a-SiO₂–La₂O₃–MgO–K₂O (82 mol% SiO₂, 6 mol% La₂O₃, 8.7 mol% MgO, 3.3 mol% K₂O) by r2SCAN+rVV10 (remark: a learned potential made the glass; this method failed its lab check; its conductivities tend to be low) => Allen–Feldman (AF) thermal conductivity at T = 300 K 0.774 W/(m·K), thermal diffusivity a (T = 300 K) 0.420 mm²/s